{"formula": "CaCu2SnO4", "sg": "C2/m", "case": "temperature: 300, mass of: Cu, mass: 197.0", "xc": "Boltzmann equation in PET-MAD, on a structure that the potential relaxed and DFT didn't, with Cu's mass set to 197", "share of the lattice thermal conductivity that is tunnelling between modes at 300 K by the Boltzmann equation in a learned potential, with one element's mass changed [%]": 1.00, "share of the heat-carrying phonons' scattering that is by four-phonon collisions at 300 K by the Boltzmann equation in a learned potential, with one element's mass changed [%]": 13.0, "free path beyond which half of the heat is carried at 300 K by the Boltzmann equation in a learned potential, with one element's mass changed [nm]": 61.1, "lattice thermal conductivity along a at 300 K by the Boltzmann equation in a learned potential, with one element's mass changed [W/(m K)]": 18.08, "lattice thermal conductivity along b at 300 K by the Boltzmann equation in a learned potential, with one element's mass changed [W/(m K)]": 13.06, "lattice thermal conductivity along c at 300 K by the Boltzmann equation in a learned potential, with one element's mass changed [W/(m K)]": 9.09}